First-principles data

compound & symmetry & system & functional & result \\
\hline
zirconium tin sulfide ZrSnS$_4$ & - & free-standing 2D crystal, in the TiSnS$_4$ lattice & DFT (PBEsol) & work function Φ 6.19 eV \\
Ti-Nb-Ru compound TiNbRu$_2$ & Fm$\bar{3}$m & 10 GPa & DFT (PBEsol) & lattice parameter a 6.109 Å; theoretical density 9.988 g/cm3; mean nearest-neighbor separation 2.645 Å; minimum distance from Nb to its nearest neighbors 2.645 Å; maximum distance from Nb to its first-shell neighbors 2.645 Å; (V − V$_0$)/V$_0$ -3.695 % \\
NaO$_4$I & I4$_1$/a & +2.4% axial strain in the [110] direction & DFT (r2SCAN) & lowest Γ-point phonon frequency excluding acoustic modes (imaginary reported as negative) 98.72 cm-1 \\
SnWO5 & Pm & +3.6% uniaxial strain along [001], other dimensions held & DFT (PBE) & theoretical bandgap energy 0.79 eV \\